{"compound": "sinoite (disilicon dinitride oxide)", "system": "N monovacancy (V_N), charge -2, spin 1/2, about C1 symmetry, nucleus: Si with 1 O at 1.64 Å and 3 N at 1.68 to 1.75 Å, 3.24 Å from the atom with the most spin", "method": "DFT-HSE06", "remark": "the isotropic part lacks core polarization", "²⁹Si HFC A_xx (principal value of smallest magnitude) [MHz]": -58.0, "intermediate-magnitude principal value of the ²⁹Si hyperfine tensor [MHz]": -58.1, "²⁹Si HF tensor principal value A_ii (largest in magnitude) [MHz]": -66.8}
{"compound": "amorphous SiO2 with 4.1 OH per nm²", "system": "reaction O-H* + O-InMe2* → (O)2InMe* + CH4 (later ligand exchange; following O-H* + InMe3 → O-InMe2* + CH4; the grafted In is bonded to one O of the surface), 1.45 nm² cell", "method": "r2SCAN+rVV10", "remark": "one patch of a glass that a learned potential made", "net charge of the reacting In atom from Bader analysis of the transition state [e]": 1.61, "net charge of the reacting C atom from Bader analysis of the transition state [e]": -0.49}
{"compound": "SiH2Cl2 adsorbed on Ge(100)-(2×1), with one H on each dimer atom", "system": "coverage 0.78 per nm², intact", "method": "HSE06-D3//r2SCAN+rVV10", "remark": "not checked against measurements", "adsorbate binding energy E_b (more negative = stronger binding) [eV]": -0.44}
{"compound": "vacuum-separated ZrO2 (101) slab containing 6 cation planes and constructed from the non-centrosymmetric orthorhombic structure (space group Pca2_1)", "system": "polar c axis, OH⁻ groups added to the positive face and H⁺ ions to the negative face, 1 of each per 37 Å² surface cell", "method": "r2SCAN+rVV10", "remark": "not checked against measurements", "surface energy (mean of both faces, relative to the crystal and free H2O at 0 K) [J/m²]": 1.40, "total energy referenced to the bulk monoclinic (P21/c) crystal and isolated H2O molecules at T = 0 K [meV per cation]": 574.6, "parent bulk phase energy with the monoclinic (P21/c) bulk set to zero [meV per cation]": 34.8, "ΔE_rxn per pair of charges added to the faces (clean-slab reference, H2O consumed, exothermic if negative) [eV]": -3.028}
{"compound": "tetragonal tungsten disilicide", "space_group": "I4/mmm, tetragonal", "system": "C11b crystal held at P = −2 GPa (hydrostatic tension) and sheared along [1-11] on (110), stress and strain given as increments from the hydrostatic state, all other stress increments relaxed to zero", "method": "DFT-r2SCAN", "d(W–Si) of the most stretched bond at shear strain γ = 17.5% [Å]": 2.835, "d(W–Si) of the most stretched bond at shear strain γ = 21% [Å]": 2.899, "d(W–Si) of the most stretched bond at shear strain γ = 24.5% [Å]": 2.969, "d(W–Si) of the most stretched bond at shear strain γ = 28% [Å]": 3.047}
{"compound": "Cl-substituted RuAl(100) (Al-terminated, one Al → Cl, site depth 5.8 Å)", "method": "rev-vdW-DF2", "remark": "this method missed its lab check on pure metals", "substitution energy of Cl for Al (Cl referenced to gas-phase HCl minus ½ H2, Al to solid Al) [eV]": 4.74}
{"compound": "diamond cubic Si", "space_group": "Fd-3m", "system": "interstitial H, charge +1, no free-carrier scattering, 1e20 defects/cm³", "method": "r2SCAN + T-matrix and Boltzmann transport", "remark": "this method missed its lab check on dopants that give free carriers; rough, as an atom is too loosely held to be harmonic", "relative decrease in lattice thermal conductivity κ_L at 300 K [%]": 24, "defect contribution to the thermal resistivity at 300 K [m K/kW]": 1.9}
{"compound": "Mo(110) (one adatom)", "system": "reaction Mo(acac)2* + Hacac(g) → Mo(acac)3* + 0.5 H2(g) at the added Mo atom (originally bonded to 4 Mo), cell area 1.75 nm²", "method": "r2SCAN+rVV10", "remark": "not checked against measurements; a state may be metastable", "reaction energy ΔE for taking up the ligand [eV]": -2.16}
{"compound": "the reaction CH3CH2CH2CH3* → CH3CH2CH2CH2* + H* on Al/Sc-terminated Al3Sc(111)", "method": "rev-vdW-DF2", "remark": "not checked against measurements", "reaction energy with each species adsorbed separately [eV]": 0.06}
{"compound": "anatase TiO2 with 4 Ti replaced by Ge in a supercell of 8 formula units", "system": "P2221, one SQS, σ_ij = 0, ideal anatase frame with a ≤ b", "method": "PBEsol on r2SCAN+rVV10 geometries", "remark": "not checked against measurements", "a-axis Born effective charge averaged over the O atoms [e]": -2.58, "mean Born charge of oxygen in the b direction [e]": -2.58, "average c-axis Born charge of oxygen [e]": -2.37}
{"compound": "the reaction Al(CH3CH(CH2)CH3)(CH3)* → Al(CH3)* + CH3CH(CH2)CH3* on Al-terminated γ-TiAl(110)", "method": "rev-vdW-DF2", "remark": "this method puts whole depositions too far uphill", "reaction energy with each species adsorbed separately [eV]": -0.06}
{"compound": "gaseous TaO(NH2)3⁻", "system": "doublet, anion of: triamidooxotantalum", "method": "ωB97X-D3(BJ)", "remark": "the ion is at best metastable", "Hirshfeld spin population per amido ligand (lowest value)": 0.02, "maximum integrated Hirshfeld spin density on one amido group": 0.08}
{"compound": "monoclinic Al8Mo3 intermetallic", "space_group": "C2/m, monoclinic", "system": "Al_Mo-V_Mo pair, beta = 101°", "method": "PBEsol + transition-state theory with r2SCAN vibrations", "remark": "the same calculation in r2SCAN missed its lab check on diffusion in compounds; a lower path may exist; the path runs obliquely to this direction; an unusually large prefactor, for which the harmonic approximation is untested", "log10(D_defect,c / cm² s⁻¹) at 300 °C": -46.8}
{"compound": "HCl adsorbed on bare Ru(0001)", "system": "coverage 0.99 per nm², intact", "method": "r2SCAN+rVV10", "remark": "this method missed its lab check; at best metastable, as a reacted form is lower in r2SCAN+rVV10", "adsorbate binding energy E_b (more negative = stronger binding) [eV]": -0.46}
{"compound": "4H-silicon carbide", "space_group": "P6_3mc, hexagonal", "system": "Be atom occupying a C lattice site (Be_C), at the k site of C, total magnetic moment 1 μ_B for q = +3 and 0 μ_B for q = +2", "method": "DD-r2SCAN", "remark": "it has rearranged away from the named sites; a lower electronic state was found; such barriers missed their lab check, and real ones can be far lower", "Marcus barrier for electron capture in charge state +3 [eV]": 1.16, "classical barrier for hole capture at charge state +2 (configuration-coordinate diagram) [eV]": 0.04, "Marcus barrier for valence-band hole capture by the +2 charge state [eV]": 0.03}
{"compound": "RuSi", "space_group": "Pm-3m", "system": "Co on Si's site", "method": "RPBE", "remark": "not checked against measurements", "formation energy relative to the most stable Co site in the extreme Ru-rich limit, where a native defect has zero formation energy [eV]": 0.51, "formation energy relative to the most stable Co site in the extreme Si-rich limit, where a native defect has zero formation energy [eV]": 3.00, "relative formation energy of Co (most stable site = 0) at chemical potentials midway between the two limits [eV]": 1.75}